Simulation summary

| crystal | system | method | remark | vertical charge transition level above the GaN VBM (charge 0 → -1) [eV] | lattice relaxation energy following the vertical 0 → -1 transition [eV] | vertical charge transition level above the GaN VBM (charge -1 → 0) [eV] | lattice relaxation energy following the vertical -1 → 0 transition [eV] | mass-weighted atomic displacement on charge capture or emission, ΔQ (0/-1) [amu^½ Å] |
|---|---|---|---|---|---|---|---|---|
| an Al vacancy near the interface of pseudomorphic Al0.25Ga0.75N on GaN(0001) | 1.6 Å into the Al0.25Ga0.75N from interface 1, the Ga face, (0001), of GaN against Al0.25Ga0.75N, at a site bonded to 4 N | DFT-HSE06 | one site in one model; this method missed its lab check | 1.99 | 0.55 | 0.92 | 0.51 | 2.1 |